DFT results

formula & space group & theory & remark & result \\
\hline
Rb₂Cu₂ZrTe₄(010) surface & C222, #21 & r²SCAN+rVV10 & may be polar & surface energy 0.77 J/m2 \\
Ti₈Ge₁₆O₄₇Se & P1, #1 & HSE06 & - & formation energy -2.12 eV/atom \\